Within MACE-MPA-0 (machine-learned potential), the V-Ni-Ga compound VNiGa (P6̄m2, #187) is found to have a formation energy from the elements of -0.2 eV per atom. Within r²SCAN, the (100) surface of Hf-Ti-Cu compound HfTiCu (P4/nmm, #129) (7.6 Å film) is found to have a mean NN distance of 2.669 angstrom, a separation of the film's two opposite outermost atomic planes of 6.065 angstrom and a smallest interatomic separation of 2.560 angstrom. Within PBEsol, the Pd-In-Ga compound Pd₈InGa₂ (Immm, #71) is found to have a bulk modulus B_0 of 168 GPa. Within PET-MAD-S 1.6 (machine-learned potential), a neutral missing I atom (VI) in Mo₃Se₃I (R3̄, #148) (28-atom cell, from the pure elements) is found to have an E_form of 2.5 eV. A neutral Al antisite on the Ga site (AlGa) (next to 1 Al and 1 Ga) in La-Ga-Al compound La₃Ga₃Al (P1̄, #2) (28-atom cell) was studied in LDA, where its N(E) within ~0.4 eV of E_F equals 0.737 states/eV per atom. Substitutional Co on the Rh site (CoRh) in Rh-Ni-Cu compound RhNiCu₂ (I4̄m2, #119) (1 in 8) was studied in PBEsol, where its N(E) within ~0.4 eV of E_F equals 1.139 states/eV per atom, its spin polarisation of the electronic states near the Fermi level equals -31.61 %, its net magnetic moment of the simulation cell (spin only) equals 9.401 Bohr magnetons and its maximum spin magnetic moment on a single atom equals 1.744 Bohr magnetons. A neutral missing vanadium atom (Va_V) (14-fold site) in vanadium gallium boride (V₅GaB₂) (I4/mcm, #140) (32-atom cell, from the pure elements) was studied in SCAN+rVV10 (remark: doubtful: it includes the strain energy of another functional's geometry), where its E_form equals 3.3 eV. The (101) surface of Ca-La-Au compound CaLa₄Au₅ (P4/mmm, #123) (10.8 Å film) was studied in r²SCAN, where its vacuum work function equals 3.3 eV. The (010) surface of rubidium carbide (RbC) (Pnma, #62) (11.7 Å film) was studied in HISS+SOC, where its valence band maximum below the vacuum level equals 4.3 eV. La substituting for Y in Mg2YPd3 (P4/mmm) (1 in 4) was studied in r2SCAN+D3(BJ)-ATM+SOC, where its N(E) within ~0.4 eV of E_F equals 0.423 states/eV per atom. A neutral Ce antisite on the Ni site (CeNi) in cerium nickel silicide (CeNi₂Si₂) (I4/mmm, #139) (25-atom cell, from the pure elements) was studied in HSE06 (remark: doubtful: it includes the strain energy of another functional's geometry), where its E_form equals 3.0 eV. Substitutional Cu on the Ni site (CuNi) in ruthenium cobalt nickel silicide (RuCoNi₂Si₈) (Fmmm, #69) (1 in 4) was studied in HSE06, where its N(E) within ~0.4 eV of E_F equals 0.196 states/eV per atom. Within PBEsol, a neutral missing Bi atom (VBi) in a sheet of zinc bismuth fluoride (ZnBi₂F₁₂) (30-atom cell) (remark: doubtful) is found to have an electron affinity χ of 9.6 eV. Within r²SCAN, a neutral Ni vacancy in La2RhNiB2N2 (P-4m2) (32-atom cell) is found to have an average outward relaxation of the first-neighbor shell around the defect of 0.109 angstrom and a maximum change in position of a host atom of 0.127 angstrom. Within SevenNet-l3i5 (machine-learned potential), the (110) surface of Nb-Mo compound NbMo₂ (I4/mmm, #139) (11.2 Å film) is found to have a surface energy γ of 2.3 J/m^2. As substituting for S (site 3 of 3) in Pb6S5Se (Pmmm) (1 in 10) was studied in PBEsol, where its substitution energy equals 1.7 eV. The (11-20) surface of SrPtAs (P-6m2) (4.3 Å film) was studied in r²SCAN, where its vacuum work function equals 3.5 eV. Within SOGGA11, the Ba-In-Al compound Ba₂In₇Al (P4̄m2, #115) is found to have a N(E) within ~0.4 eV of E_F of 0.291 states/eV per atom. Substitutional Br on the Te site (BrTe) (site 4 of 4) in Ga₈Te₄SeS₃ (Pm, #6) (1 in 8) was studied in r2SCAN+D3(BJ) (remark: doubtful: the k-mesh, or the interpolation on it, may be too coarse), where its mean dopant-site bond length (CN = 3) equals 2.672 angstrom. Within LDA, a two-dimensional structure of Sb₂SeTe₂ (C2/m, #12) (1 layer) is found to have a valence band maximum below the vacuum level of 5.1 eV. Within OFR2, HfNi2Te3 (C2/m) (remark: doubtful: it includes the strain energy of another functional's geometry) is found to have a formation energy from the elements of -0.5 eV per atom. Within r²SCAN, the Pd-Cu-Bi compound Pd₅CuBi (P4/mmm, #123) is found to have a N(E) within ~0.4 eV of E_F of 0.700 states/eV per atom. Within SevenNet-0 (machine-learned potential), the Ta-Nb-Fe compound TaNb₃Fe₁₂ (Im3̄m, #229) is found to have a formation energy from the elements of -0.1 eV per atom. Within rSCAN, substitutional P on the O site (PO) (site 1 of 3) in brownmillerite In₂Sr₂O₅ (Ima2, #46) (1 in 20) is found to have a net magnetic moment of the simulation cell (spin only) of 1 Bohr magnetons and a maximum spin magnetic moment on a single atom of 0.367 Bohr magnetons.